DFT results

| Compound | Symmetry | Case | Functional | Remark | Result |
|---|---|---|---|---|---|
| wurtzite Al0.83Sc0.17N with La on 2.08% of the cation sites | - | stress-free, one quasi-random Al39Sc8LaN48 cell, single domain | r2SCAN | not checked against measurements | elastic stiffness C11 334 GPa; elastic stiffness C12 140 GPa; elastic stiffness C13 121 GPa; elastic stiffness C33 281 GPa; elastic stiffness C44 101 GPa |
| reaction CH3C(O)NCH2* + O* → CH3C(O)NCH* + OH* on the Rh(111) surface | - | - | harmonic transition-state theory on r²SCAN+rVV10//rev-vdW-DF2 | the same calculation in rev-vdW-DF2 missed its lab check on barriers; the slab's lower magnetic state isn't used | common logarithm of the rate constant of the forward reaction in s⁻¹ per site, at 200 °C and unit coverages -2.5; common logarithm of the rate constant of the forward reaction in s⁻¹ per site, at 300 °C and unit coverages 0.3; common logarithm of the rate constant of the forward reaction in s⁻¹ per site, at 400 °C and unit coverages 2.3; log₁₀(k_−1/s⁻¹), reverse step, per site with θ = 1 for each reacting adsorbate, T = 300 °C 2.1 |
| InGaZnO4 (amorphous, quench rate = 270 K/ps) | - | O atom (bonded to 2 In and 1 Ga; 3.46 Å from the defect) at interstitial H (charge +1; as a hydroxyl; nearest metals Zn at 2.5 Å, Zn at 2.5 Å, In at 2.7 Å, Ga at 3.0 Å and Ga at 3.0 Å) | r2SCAN | such values missed their lab check; a learned potential made the glass | ¹⁷O QCC (C_Q) 5.60 MHz; quadrupole asymmetry parameter η 0.59 |
| diamond cubic Si | Fd-3m | interstitial Al, net spin 1 μB at charge +2 and 0 μB at charge +1 | DD-r²SCAN | such values missed their lab check | Franck–Condon relaxation energy in charge state +2 after a vertical transition from charge state +1 0.01 eV; Huang–Rhys factor for lattice relaxation after the charge-state change +1 → +2, evaluated in charge state +2 0.30; effective mode energy in charge state +2, one-dimensional +2/+1 configuration coordinate 34 meV; Franck–Condon relaxation energy in charge state +1 after a vertical transition from charge state +2 0.01 eV; Huang–Rhys factor for lattice relaxation after the charge-state change +2 → +1, evaluated in charge state +1 0.30; effective mode energy in charge state +1, one-dimensional +2/+1 configuration coordinate 34 meV |
| reaction Ru(dmpd)2* → Ru(dmpd)* + dmpd* on Ru(10-11) | - | dmpd: 2,4-dimethylpentadienyl | RPBE//rev-vdW-DF2 | the path may rise further; only an estimate, as no saddle converged; the reactant is unbound in this method, so this means little | ETS − EIS, with the adsorbed reactant as initial state 0.98 eV |
| single Cu adatom at an Zn-substituted A-type step of Cu(111), with every second edge atom replaced by Zn | - | - | r²SCAN+rVV10 | the added element's arrangement is assumed | d(Cu)_min at the bottom of the step 2.38 Å; Bader charge at the foot of the step -0.01 e; absolute Hirshfeld spin moment at the foot of the step 0.00 μB |
| the reaction AlI3* → AlI2* + I* on Mo(111) | - | - | harmonic transition-state theory on r²SCAN+rVV10//rev-vdW-DF2 | the same calculation in rev-vdW-DF2 missed its lab check on barriers; it probably has a faster way to split | log10 kf(200 °C) in s⁻¹ 11.4; log10 kf(300 °C) in s⁻¹ 11.5; log10 kf(400 °C) in s⁻¹ 11.6; log₁₀(k_−1/s⁻¹), reverse step, per site with θ = 1 for each reacting adsorbate, T = 300 °C 5.1; log₁₀ of the surface reaction probability per collision from the gas phase at 300 °C 0.0 |
| SiH2Cl2 adsorbate on the (101) surface of α-cristobalite SiO2 bearing 2.4 Me3SiO– and 2.4 OH groups per nm² | - | non-dissociative adsorption, θ = 0.61 nm⁻² | RPA@PBEsol//r²SCAN+rVV10 | not checked against measurements; distant slab atoms move, so it may depend on the cell's size; one of several forms of this termination | E_slab+ads − E_slab − E_ads,free -0.27 eV |
| polar orthorhombic Hf0.5Zr0.5O2 (space group 29) with a cation-site Si fraction of 6.25% | - | (111) growth plane, -1% biaxial strain, disorder represented by a single quasi-random Hf15Zr15Si2O64 supercell | r²SCAN+rVV10 | - | mean BEC of Si 4.39 e; mean BEC of Hf 5.23 e; mean BEC of Zr 5.30 e; mean BEC of O -2.60 e |
| non-crystalline Si3N4 with 4.3 surface NH2 and 4.3 surface NH per square nanometer | - | reaction N-H* + TiBr4 → N-TiBr3* + HBr, cell footprint 1.16 nm² | HSE06-D3(BJ)//r²SCAN+rVV10 | not checked against measurements; its edge-sharing tetrahedra may be unusually reactive; one patch of a glass that a learned potential made; the slab has a lower form | reaction energy including product desorption, relative to the separated reactants -0.68 eV |
| dissociative electron attachment to gas-phase SiH3I yielding SiH3⁻ + I | - | - | B2GP-PLYP-D3(BJ)//ωB97X-D3(BJ) | not checked against measurements | thermochemical reaction threshold ΔE(0 K) 1.86 eV |
| first intermediate in the aqueous cleavage of the B-O bond of B(OH)2-OSi(OH)3 (a cluster model of borosilicate glass) by H3PO4 with H3O⁺ | - | 3 further explicit waters, etchant at 1 mol/L, its parts already together, associative path; at this point: adduct | ωB97M-V/SMD//B3LYP-D4 | - | Wiberg bond index (WBI) for the B-O bond to the departing group 0.83; IAO net charge q(B) of the central atom 0.88 e; IAO atomic charge on the departing O atom -0.89 e |
| pair of neutral Cu and Sr atoms in vacuum | - | head-on approach along the lowest potential curve found, at the stated c.m. energy | scalar-relativistic MP2 | not checked against measurements; less sure, as one determinant describes the pair poorly | turning-point distance for a collision energy of 30 eV 1.299 Å; turning-point distance for a collision energy of 100 eV 1.030 Å |
| gaseous CuCp(OH)⁺ | - | triplet, cation of: (cyclopentadienyl)(hydroxo)copper | PBE0-D3(BJ)//ωB97X-D3(BJ) | the singlet is spin-contaminated, so the true gap is probably about twice this | ΔE_elec(singlet − triplet) 0.16 eV |
| AlH3F + TiF3 → TiHF3 + AlH2F reaction with all species adsorbed on Al-terminated Al3Ti(110) | - | - | RPBE//rev-vdW-DF2 | - | ΔE‡ from the separately adsorbed reactants 0.26 eV |
| transition state of the gas-phase reaction HfCp2Cl2 + Si(OH)(CH3)(OSiH3)2 → Hf(OSi(CH3)(OSiH3)2)Cp2Cl + HCl | - | singlet path; second reactant: a molecular model of a silanol beside a methyl; surface modeled: a low-k organosilicate | ωB97X-D3(BJ) | - | r(H–Cl) for the bond being formed 1.65 Å; Mayer's bond order for the nascent hydrogen-chlorine bond 0.43 |